Within PET-OMAD-S (machine-learned potential), neutral antisite magnesium on the tin sublattice (site 2 of 4) in MgLa2Sn9 (P4/mmm) (24 atoms per supercell, pure elements as reference) is found to have an E_form of -0.06 eV.